Co-doped polar orthorhombic Hf0.5Zr0.5O2 (Pca2₁) with Co on 6.25% of cation sites and charge-compensating vacancies on 3.12% of O sites (unstressed, one Hf15Zr15Co2O62 special quasi-random structure, single-domain, long axis labelled 1, positive 3 along the polarization relative to the fluorite parent phase) was studied in DFT-r2SCAN (remark: not checked against measurements), where its piezoelectric charge coefficient (d33) equals -0.8 pm/V, its piezoelectric charge coefficient (d31) equals -1.7 pm/V, its piezoelectric charge coefficient (d32) equals -2.3 pm/V, its piezoelectric charge coefficient (d15) equals -0.1 pm/V, its piezoelectric charge coefficient (d24) equals 8.0 pm/V and its d33,f with in-plane substrate clamping, along c equals -2.03 pm/V.
Randomly distributed H interstitials in copper dialuminide (I4/mcm, no. 140) (N_defects/N_sites = 6.2/100) was studied in DFT-PBEsol, where its closest H···H contact equals 2.18 Å, its shortest H–Cu distance equals 3.05 Å, its shortest H–Al distance equals 1.66 Å, its closest Cu···Cu contact equals 2.43 Å, its shortest Cu–Al distance equals 2.46 Å and its closest Al···Al contact equals 2.66 Å.
Within a collision-limit estimate on ωB97M-V//PBE0-D3(BJ), the gas-phase reaction BMe2(NMe2) → BMe2 + NMe2 (remark: not checked against measurements) is found to have a maximum possible log10 k∞ at 200 °C, k∞ in s⁻¹ of -37.0, a maximum possible log10 k∞ at 300 °C, k∞ in s⁻¹ of -27.1 and a maximum possible log10 k∞ at 400 °C, k∞ in s⁻¹ of -20.1.
the gas-phase dissociation LaMe2⁺ → LaMe⁺ + CH3 was studied in ωB97M-V//ωB97X-D3(BJ) (remark: not checked against measurements), where its D(0 K) equals 2.76 eV.
an isolated pair of neutral Na and Ga atoms (lowest electronic state found, head-on collision, by centre-of-mass energy) was studied in scalar-relativistic CCSD(T) (remark: not checked against measurements), where its closest-approach distance at 1 eV equals 2.085 Å, its closest-approach distance at 3 eV equals 1.805 Å, its closest-approach distance at 10 eV equals 1.431 Å, its closest-approach distance at 30 eV equals 1.136 Å, its closest-approach distance at 100 eV equals 0.876 Å and its closest-approach distance at 300 eV equals 0.657 Å.
Vacancy-assisted diffusion of substitutional silicon on ruthenium sites in hcp ruthenium (P63/mmc, no. 194) (path: the lowest for long-range travel) was studied in DFT-r2SCAN (remark: a rival form or path lies close; the same calculation in PBEsol missed its lab check), where its lowest principal value of the elastic dipole difference, saddle point minus orientation-averaged ground state (positive = expansive) equals -1.3 eV, its middle eigenvalue of ΔP = P_saddle − ⟨P_ground state⟩, with ⟨ ⟩ the average over orientations (positive for lattice expansion) equals 1.8 eV and its highest principal value of the activation elastic dipole tensor (saddle point minus orientation-averaged ground state, positive for expansion) equals 12.4 eV.
A vacancy of O next to a vacancy of Zn in wurtzite ZnO (P63mc) (charge +1, spin 1/2, about C1 symmetry, nucleus: Zn with 4 O at 1.93 to 2.00 Å, 2.0 Å from the atom with the most spin, the higher in isotropic coupling's size of 2 such) was studied in DD-PBE0 on HSE06 geometries, where its ⁶⁷Zn electric quadrupole coupling e²qQ/h equals 15.0 MHz and its ∫(ρ↑ − ρ↓) dV over the atom's Voronoi cell equals 0.010 electrons.
gaseous SiH2MeCl (name: chloro(methyl)silane) was studied in binary-encounter-Bethe (BEB) theory on Hartree-Fock orbitals with an ωB97M-V threshold (remark: not checked against measurements), where its 100 eV total electron ionisation (EI) cross-section equals 9.30 Å², its 200 eV total electron ionisation (EI) cross-section equals 7.14 Å², its 500 eV total electron ionisation (EI) cross-section equals 4.07 Å² and its 1000 eV total electron ionisation (EI) cross-section equals 2.43 Å².
P-doped Si3Ge (P-4m2, 6.25% of Ge sites substituted, 7.5×10²⁰ cm⁻³) (chemically ordered alloy, periodic neutral impurities, r2SCAN lattice of the undoped host, spin-orbit coupling neglected) was studied in LAK on r²SCAN geometries (remark: the same calculation in HSE06 missed its lab check), where its rigid-band conductivity effective mass of the pure host at the same free-electron density equals 0.456 m_0 and its unscreened plasma energy Ep for an equal density of conduction electrons in the frozen band structure of the undoped crystal equals 1.51 eV.
the second transition state in the aqueous cleavage of the Si-O bond of Si(OSiH3)2Cl-OSiH3 (a cluster model of SiO2) by acid hydrolysis with H3O⁺ (3 further explicit waters, etchant at 1 mol/L, associative path; at this point: Si-O breaks and 2 H transfers) was studied in B3LYP-D4/C-PCM, where its Si–O_LG distance (LG: leaving group) equals 2.325 Å and its magnitude of the imaginary wavenumber equals 153 cm-1.
Within DFT-r2SCAN, silicon carbide (P63mc, no. 186) (4H, compression ∥ [0001], uniaxial stress condition) (remark: past the first instability in r2SCAN) is found to have a compressive Cauchy stress at a compressive strain of 24% of 101.4 GPa, a compressive Cauchy stress at a compressive strain of 26% of 102.3 GPa, a compressive Cauchy stress at a compressive strain of 28% of 101.7 GPa and a compressive Cauchy stress at a compressive strain of 30% of 100.5 GPa.
Within r²SCAN with HSE06 band edges, the molybdenum interstitial (Mo_i) in dysprosium oxide (Ia-3, no. 206) (best-case growth conditions for incorporation, μ_Mo = 0 eV with the elemental standard state as zero) (remark: a lower state may be missing; an unsure finite-size correction; the guest's 4f shell is frozen; not checked against measurements) is found to have an energy of formation for net charge +6 with the electron chemical potential at the VBM of -8.62 eV, an energy of formation for net charge +5 with the electron chemical potential at the VBM of -7.71 eV, an energy of formation for net charge +4 with the electron chemical potential at the VBM of -6.42 eV, an energy of formation for net charge +3 with the electron chemical potential at the VBM of -4.97 eV and a formation energy with the Fermi level at midgap of 3.20 eV.